First-principles data

r2SCAN+rVV10 shifted to the HSE06 gap gives TiF4 (space group C2/c) an onset of direct absorption at 1 per μm of 7.34 eV, a calculated onset above band gap of 0.10 eV, an onset of direct absorption at 10 per μm of 7.40 eV, a direct absorption at 589 nm of 0.00 per μm and an efficiency of an ideal solar cell 0.5 μm thick by direct absorption of 0.0 %.
r2SCAN gives MnFe6Ge6 (space group P6/mmm) an elastic constant (C11) of 250 GPa, an elastic constant (C12) of 82.7 GPa, an elastic constant (C13) of 46.7 GPa, an elastic constant (C33) of 274 GPa and an elastic constant (C44) of 49.5 GPa.
r2SCAN+rVV10 gives Na3AcBi2S6 (space group C2/m) a calculated least direct gap with spin-orbit coupling of 2.10 eV.
r2SCAN+rVV10 gives AgZn2GaTe4 (space group I-42m) a hole mass (in the ab plane) of 0.53 m_e and a hole mass (along c) of 0.51 m_e.
r2SCAN + spin-orbit coupling gives K2CeAs2O6 (space group P-3m1) a valence spin splitting of 0.00 meV, a valence spin splitting coefficient α of 0.00 eV Å, a conduction spin splitting of 0.00 meV and a conduction spin splitting coefficient α of 0.00 eV Å.
r2SCAN+rVV10 predicts that magnesium selenide (space group I4/m) has an electron effective mass of 0.28 electron masses.
r2SCAN predicts that Ti3P (space group I-4) has a bulk modulus of 153 GPa.
r2SCAN gives YScCu (space group P-62m) a shear modulus of 24.0 GPa, a Young's modulus of 64.5 GPa, a Poisson ratio of 0.34, a density of 4.90 g/cm³, a hydrostatic bulk modulus of 68.1 GPa and a universal anisotropy index of 3.6.